Calculated properties

[r2SCAN+rVV10] cubic Cs2LiAmCl6 (space group Fm-3m): energy of formation = -2.4 eV per atom